Q: What does r2SCAN+rVV10 give for Yb_Al at the 180° (21-30) domain wall in wurtzite AlN (IDB* with kinks 2.5 u.c. apart, migration step = shift of the existing kinks, q = 0, A_wall = 82 Å² per defect)?
A: The shortest ytterbium bond at the most stable domain-wall position is 2.12 Å, the Bader partial charge of the ytterbium atom at its most favorable site at the domain wall is 1.92 e, the smallest Yb bond length, lower-energy domain is 2.13 Å and the q_Bader(Yb) in the preferred domain is 1.91 e.